Calculated properties

Compound	Symmetry	System	Theory	Result
Sc5SnBi4 (110)	I4/m, tetragonal	film 13.2 angstroms in thickness	DFT-PBEsol	work function 4.40 eV
Cs4CrTe4 (110)	I-42m, tetragonal	film 15.9 angstroms in thickness	MACE-MPA-0 (machine-learned potential)	specific surface energy 0.21 J/m2